First-principles data

According to MACE-MPA-0 (machine-learned potential), rhombohedral SrSb₂Sc₂O₇ in R32 has a min. optical phonon freq. at Γ (imag. as negative) of 37.47 1/cm.